Simulation summary

At the r2SCAN+rVV10 level, the reaction MoO2Cl2 → MoO2Cl2* (in which the surface's Ge-Ge bond parts) on Ge(100)-(2×1):H with one H per dimer atom (1.28 nm² cell) shows a d_TS(O–Ge) of the bond formed in the reaction of 1.97 Å, a Ge-Ge separation in the transition state, bond broken in the reaction of 3.15 Å and a minimum possible magnitude of the transition state's imaginary frequency of 125 cm⁻¹.